DFT results

| formula | space group | method | G-modulus [GPa] | Young's modulus [GPa] |
|---|---|---|---|---|
| orthorhombic Ge<sub>2</sub>N<sub>3</sub>H | Cmc2<sub>1</sub> | DFT-r2SCAN | 69 | 157 |
| monoclinic GaAlO3 | C2/m | DFT-r2SCAN | 94 | 244 |
| tetragonal Fe<sub>8</sub>C | I4/mmm | DFT-r2SCAN | 75 | 198 |
| rhombohedral CrInF<sub>6</sub> | R-3 | r2SCAN+U | 32 | 70 |